Simulation summary

rhombohedral zinc aluminum sulfide (R32) / r²SCAN / enthalpy of formation -1.00 eV per atom
cubic Mn$_{23}$Si$_6$ (Fm$\bar{3}$m) / r²SCAN / cell volume per atom 13.3 Å³ per atom
nevskite (BiSe) (P-3m1) / r2SCAN+D4 / net spin moment 0.00 μ_B/atom
monoclinic AgCO$_2$F$_2$ (P2$_1$/c), start: HSE06 / G0W0 from HSE06 / G0W0 quasiparticle band gap with an HSE06 starting point 4.13 eV / smallest direct QP gap between same-spin bands from one-shot GW on HSE06 4.22 eV / CBM exchange splitting (G0W0, HSE06 starting point) 0.00 eV / valence band edge spin splitting (HSE06+G0W0) 0.00 eV
monoclinic Cu$_4$Bi$_2$O (P2$_1$) / r2SCAN+rVV10 / enthalpy of formation -0.23 eV per atom
triclinic YH$_2$IO$_6$ (P1) / a learned potential, on a structure that the potential relaxed and DFT didn't / volume after relaxation with a machine-learning interatomic potential instead of DFT 11.52 Å³ per atom / formation energy from a machine-learning potential on its own relaxed structure without DFT relaxation -1.437 eV per atom / ML-potential decomposition energy (negative if stable, structure relaxed by the potential and not by DFT) 96 meV atom⁻¹
monoclinic Cr$_2$ZnGe (P2$_1$/m) / r²SCAN / enthalpy of formation 0.04 eV per atom
monoclinic CuPdTe$_3$ (C2/m) / r2SCAN+rVV10 / ρ 7.60 g/cm³ / decomposition energy ΔE$_d$ (compound minus competing phases) 112 meV atom⁻¹ / energy of cohesion 3.34 eV per atom / D(E$_F$) 0.43 per eV per atom